crystal, system, functional, remark, result
reaction NbH3Cp2* → NbH3(Cp)* + (Cp)* on Si-terminated NbSi2(10-12), -, harmonic transition-state theory on r2SCAN+rVV10//rev-vdW-DF2, the same calculation in rev-vdW-DF2 missed its lab check on barriers; the surface itself rearranges, "log10 of the reverse rate constant in s⁻¹ at 300 °C, per site at unit coverages -5.1"
the reaction H2* → 2 H* on Ir(111) precovered with 6.8 I per nm², 1.03 nm² cell, harmonic transition-state theory on RPBE//rev-vdW-DF2, getting through the layer probably has a higher barrier; no saddle was found on the path, "log10 of the reverse rate constant in s⁻¹ at 300 °C, per site at unit coverages 12.3; decadic logarithm of the reactive sticking coefficient at 300 °C in the absence of blocking by the layer -5.6"
Al(CH3)2 + TaI5 → Al(CH3)2I + TaI4 reaction with all species adsorbed on Al-terminated Al3Ta(110), -, harmonic transition-state theory on optB88-vdW//rev-vdW-DF2, the same calculation in rev-vdW-DF2 missed its lab check on barriers; further bonds break past the saddle, "log10 of the reverse rate constant in s⁻¹ at 300 °C, per site at unit coverages -0.1"
AlH(CH3)2Cl + Ti(CH3)Cl2 → Al(CH3)2Cl + TiH(CH3)Cl2 reaction with all species adsorbed on Al-terminated Al3Ti(110), -, harmonic transition-state theory on RPBE//rev-vdW-DF2, "an adsorbate has partly split; the program warned about an electronic state; only an estimate, as no saddle converged", "log10 of the reverse rate constant in s⁻¹ at 300 °C, per site at unit coverages -1.1"
the reaction TiF4* + AlCl3* → AlCl3F* + TiF3* on Al-terminated γ-TiAl(110), -, harmonic transition-state theory on RPBE//rev-vdW-DF2, may include the slab's own magnetism, "log10 of the reverse rate constant in s⁻¹ at 300 °C, per site at unit coverages 11.4"
decomposition of adsorbed SiIOCH(CH2N(CH3)2)(CH3) to adsorbed dmap and SiI on Ni-terminated δ-phase Ni2Si(100) (lattice parameters b < a < c), dmap: 1-dimethylamino-2-propoxide, harmonic transition-state theory on rev-vdW-DF2, this method missed its lab check on barriers; a bond is so stretched that an adsorbate may be little more than its pieces; further bonds break past the saddle, "log10 of the reverse rate constant in s⁻¹ at 300 °C, per site at unit coverages 6.3"
reaction Al(CH3CH(CH2)CH3)(EtCp)* → Al(CH3CH(CH2)CH3)* + (EtCp)* on Al/Co-terminated CoAl(110), -, harmonic transition-state theory on r2SCAN+rVV10//rev-vdW-DF2, the same calculation in rev-vdW-DF2 missed its lab check on barriers; the energy of spin polarization is rev-vdW-DF2's; the slab's lower magnetic state isn't used, "log10 of the reverse rate constant in s⁻¹ at 300 °C, per site at unit coverages 8.8"
the reaction Al(hfac)Cl* → AlCl* + hfac* on Al-terminated θ-CuAl2(001), hfac: hexafluoroacetylacetonate, harmonic transition-state theory on r2SCAN+rVV10//rev-vdW-DF2, the same calculation in rev-vdW-DF2 missed its lab check on barriers; the surface itself rearranges; DFT didn't follow the whole path, "log10 of the reverse rate constant in s⁻¹ at 300 °C, per site at unit coverages 10.0"
"surface reaction SiI3N(C(CH3)(NCH3))(CH3)(ads) → Me-amd(ads) + SiI3(ads) on IrSi(011) (Si termination, b < a < c)", "Me-amd: N,N'-dimethylacetamidinate", harmonic transition-state theory on r2SCAN+rVV10//rev-vdW-DF2, "the same calculation in rev-vdW-DF2 missed its lab check on barriers; the path may rise further; a lower path, on which other bonds change too, may exist; only an estimate, as no saddle converged; further bonds break past the saddle", "log10 of the reverse rate constant in s⁻¹ at 300 °C, per site at unit coverages -12.3; base-10 logarithm of the reactive sticking coefficient at 300 °C 0.0"
Si2H6(ad) → 2 SiH3(ad) on Mo(110) (N(CH3)2 precoverage: 4.5 nm⁻²), surface cell area 1.12 nm², harmonic transition-state theory on rev-vdW-DF2, "this method missed its lab check on clean surfaces' barriers; the layer rearranges into a higher form than its reference, and a lower one may exist; only an estimate, as no saddle converged", "log10 of the reverse rate constant in s⁻¹ at 300 °C, per site at unit coverages -20.1"
"F-transfer step from adsorbed Al(CH3)3F to the Rh(111) surface, Al(CH3)3F* → Al(CH3)3* + F*", -, harmonic transition-state theory on r2SCAN+rVV10//rev-vdW-DF2, "the same calculation in rev-vdW-DF2 missed its lab check on barriers; only an estimate, as no saddle converged; the slab's lower magnetic state isn't used", "log10 of the reverse rate constant in s⁻¹ at 300 °C, per site at unit coverages 10.6"
splitting of adsorbed SiCl2I2 into adsorbed SiCl2I and one iodine adatom on the silicon-terminated (10-11) plane of hexagonal MoSi2, -, harmonic transition-state theory on RPBE//rev-vdW-DF2, the surface itself rearranges, "log10 of the reverse rate constant in s⁻¹ at 300 °C, per site at unit coverages -0.6; base-10 logarithm of the reactive sticking coefficient at 300 °C -14.8"
Zn(C2H5)F(ads) → ZnF(ads) + C2H5(ads) on W(110), -, harmonic transition-state theory on rev-vdW-DF2, "this method missed its lab check on barriers; no saddle, as the path falls straight to the products; further bonds break past the saddle", "log10 of the reverse rate constant in s⁻¹ at 300 °C, per site at unit coverages 7.6; base-10 logarithm of the reactive sticking coefficient at 300 °C 0.0"
"breakup of surface-bound SiFI3 into surface-bound SiI3 and F fragments on (021)-oriented, Si-terminated C49 TiSi2 (crystal axes chosen so that a < c < b)", -, harmonic transition-state theory on RPBE//rev-vdW-DF2, "the surface itself rearranges; an adsorbate has partly split; the path may rise further; only an estimate, as no saddle converged", "log10 of the reverse rate constant in s⁻¹ at 300 °C, per site at unit coverages 8.2"
C–H bond cleavage of C5H6* to C5H5* and H* over Si-terminated CoSi2(111), -, harmonic transition-state theory on RPBE//rev-vdW-DF2, -, "log10 of the reverse rate constant in s⁻¹ at 300 °C, per site at unit coverages 8.1; base-10 logarithm of the reactive sticking coefficient at 300 °C -10.6"
reaction O2* → 2 O* on Ru(0001) precovered with 1.3 chd per nm², "1.59 nm² cell, chd: 1,3-cyclohexadiene", harmonic transition-state theory on RPBE//rev-vdW-DF2, the search may have missed a lower arrangement of the layer; the saddle is mainly another motion than the bond's breaking, "log10 of the reverse rate constant in s⁻¹ at 300 °C, per site at unit coverages -18.1"
dissociation of adsorbed SiN into adsorbed N and adsorbed Si on the Si-terminated TaSi2(10-12) surface, -, harmonic transition-state theory on rev-vdW-DF2, this method missed its lab check on barriers; the surface itself rearranges, "log10 of the reverse rate constant in s⁻¹ at 300 °C, per site at unit coverages 6.1"
the reaction Mo(NH2)Cl4* → Mo(HCl)(NH)Cl3* on Mo/N-terminated β-Mo2N(001), -, harmonic transition-state theory on r2SCAN+rVV10//rev-vdW-DF2, the same calculation in rev-vdW-DF2 missed its lab check on barriers, log10 of the reverse rate constant in s⁻¹ at 300 °C 9.9
the reaction CHNH2* → NH2* + CH* on Si-terminated PtSi(011) (axes b < a < c), -, harmonic transition-state theory on r2SCAN+rVV10//rev-vdW-DF2, the same calculation in rev-vdW-DF2 missed its lab check on barriers; the surface itself rearranges, "log10 of the reverse rate constant in s⁻¹ at 300 °C, per site at unit coverages -0.6"
SiClN(C(CH3)(NCH(CH3)2))(CH(CH3)2)* → SiN(C(CH3)(NCH(CH3)2))(CH(CH3)2)* + Cl* on the Ni/Si-terminated NiSi(111) surface, -, harmonic transition-state theory on r2SCAN+rVV10//rev-vdW-DF2, the same calculation in rev-vdW-DF2 missed its lab check on barriers, "log10 of the reverse rate constant in s⁻¹ at 300 °C, per site at unit coverages 0.9"
AlH3(N(CH3)3)* → AlH2(N(CH3)3)* + H* on Al/Ir-terminated IrAl(110), -, harmonic transition-state theory on optB88-vdW//rev-vdW-DF2, the same calculation in rev-vdW-DF2 missed its lab check on barriers; a bond is so stretched that an adsorbate may be little more than its pieces; it probably has a faster way to split, "log10 of the reverse rate constant in s⁻¹ at 300 °C, per site at unit coverages 10.0"
loss of one I ligand (Al(Me-amd)I2* → Al(Me-amd)I* + I*) on the Al/Sc-terminated Al3Sc(111) slab, "Me-amd: N,N'-dimethylacetamidinate", harmonic transition-state theory on rev-vdW-DF2, this method missed its lab check on barriers, "log10 of the reverse rate constant in s⁻¹ at 300 °C, per site at unit coverages 8.6; base-10 logarithm of the reactive sticking coefficient at 300 °C 0.0"
the reaction Ru(Me-amd)(CO)* → Ru(CO)* + Me-amd* on Al-terminated RuAl(100), "Me-amd: N,N'-dimethylacetamidinate", harmonic transition-state theory on optB88-vdW//rev-vdW-DF2, the same calculation in rev-vdW-DF2 missed its lab check on barriers; a lower minimum than the products' lies just after the saddle, "log10 of the reverse rate constant in s⁻¹ at 300 °C, per site at unit coverages 5.2"
the reaction AlFI* → AlI* + F* on Al/Rh-terminated RhAl(110), -, harmonic transition-state theory on RPBE//rev-vdW-DF2, -, "log10 of the reverse rate constant in s⁻¹ at 300 °C, per site at unit coverages 10.4"
conversion of ZnI* + H* to Zn* + HI* over the copper (111) surface, -, harmonic transition-state theory on rev-vdW-DF2, "this method missed its lab check on barriers; only an estimate, as no saddle converged", "log10 of the reverse rate constant in s⁻¹ at 300 °C, per site at unit coverages 12.5"